compound & symmetry & case & theory & volume [Å^3/atom] \\
\hline
SnBrI & No. 62 & - & r2SCAN+rVV10 & 34.2 \\
Zn2Cd5Se7 & No. 160 & biaxially strained by +1.5% in the (0001) plane & GGA-PBEsol & 27.0 \\
Ti3SrO7 & No. 11 & +1% uniaxial deformation along [100] & GGA-PBEsol & 12.1 \\
NbHfGe2 & No. 187 & under 5 GPa & GGA-PBEsol & 17.9 \\
Sn2CdPbS4 & No. 139 & - & r2SCANh & 23.9 \\
BaMoSe3 & P63/mmc & - & r²SCAN & 26.3 \\
Mg2GeSiO6 & No. 9 & +1.2% uniaxial deformation along [001] & GGA-PBEsol & 10.6 \\
Al4RhLaSi2 & No. 123 & - & PET-MAD-S 1.6 (machine-learned potential) & 18.0 \\